Relaxed structures from a DFT study of the aqueous cleavage of the Si-H bond of Si(SiH3)3-H (a cluster model of silicon) by HF2⁻; 1 further explicit water

They can include metastable forms and fragments. Learned potentials proposed many of the starting structures.

The reactants' complex (2 F, 13 H, 1 O and 4 Si atoms, charge -1, singlet), relaxed in B3LYP-D4 in a continuum of water:
20
pbc="F F F"
Si 0.823 2.152 -1.574
Si 1.197 -0.071 -0.923
Si -0.541 -1.413 -1.744
Si 1.561 -0.133 1.392
H 2.458 -0.519 -1.586
F -1.331 -1.317 1.275
F -1.261 -2.237 3.383
O -2.404 1.068 1.045
H -0.409 2.667 -0.914
H 1.957 3.03 -1.177
H 0.638 2.264 -3.046
H -1.874 -0.805 -1.517
H -0.352 -1.52 -3.22
H -0.507 -2.791 -1.195
H 0.577 0.689 2.137
H 1.582 -1.516 1.929
H 2.907 0.46 1.642
H -1.286 -1.809 2.406
H -1.766 1.621 0.571
H -1.969 0.18 1.116

The products' complex (2 F, 13 H, 1 O and 4 Si atoms, charge -1, singlet), relaxed in B3LYP-D4 in a continuum of water:
20
pbc="F F F"
Si 2.212 -0.225 1.209
Si 0.242 0.538 0.184
Si -1.813 -0.322 0.925
Si 0.373 1.552 -1.927
H -2.867 2.321 -1.035
F 0.357 -1.102 -0.829
F 0.146 2.037 1.099
O 0.427 -3.641 -0.019
H 1.985 -1.532 1.889
H 3.287 -0.456 0.201
H 2.771 0.705 2.233
H -2.568 0.594 1.828
H -1.613 -1.597 1.674
H -2.708 -0.642 -0.223
H -0.733 1.089 -2.814
H 1.646 1.184 -2.612
H 0.313 3.042 -1.9
H 0.399 -2.696 -0.302
H 0.704 -3.604 0.909
H -2.56 2.755 -0.49

An intermediate (2 F, 13 H, 1 O and 4 Si atoms, charge -1, singlet), relaxed in B3LYP-D4 in a continuum of water:
20
pbc="F F F"
Si 1.075 -1.261 1.408
Si 0.967 0.518 -0.11
Si 2.434 -0.682 -1.691
Si -0.786 0.487 -1.663
H 1.934 1.651 -0.045
F -0.084 1.557 1.137
F -4.284 1.559 0.863
O -2.337 0.768 2.105
H 2.43 -1.331 2.029
H 0.092 -1.232 2.529
H 0.874 -2.55 0.685
H 2.916 0.185 -2.82
H 3.703 -1.21 -1.084
H 1.849 -1.881 -2.382
H -0.332 0.992 -2.992
H -1.215 -0.926 -1.873
H -2.005 1.264 -1.299
H -3.476 1.225 1.355
H -1.461 1.065 1.721
H -2.296 -0.201 2.126
